With HSE06 ΔSCF on r2SCAN geometries, we obtain for N on O's site next to a vacancy of O in α-SnO in P4/nmm (charge +1, atom: O with 4 Sn at 2.15 to 2.42 Å, 2.4 Å from the defect) (remark: such values missed their lab check) a ΔBE(O 1s) vs. defect-free bulk of 0.19 eV.
With HSE06 ΔSCF on r2SCAN geometries, we obtain for an O atom (neighbours Ga at 1.88 Å (which has 5 O), Zn at 1.94 Å (5 O), Zn at 2.03 Å (4 O), In at 2.31 Å (6 O); 2.54 Å from the defect) at interstitial H (charge -1; as H on metal; nearest metals Zn at 1.7 Å, Zn at 1.9 Å, In at 2.3 Å, Ga at 2.4 Å and Zn at 3.1 Å) in a-InGaZnO (In:Ga:Zn = 5:1:3) (remark: not checked against measurements; a learned potential made the glass; usually not the lowest form at this charge; without the cell's charged background, about 0.2 eV higher per unit of positive charge) an O 1s binding energy relative to the average for oxygen in the defect-free film of -0.32 eV.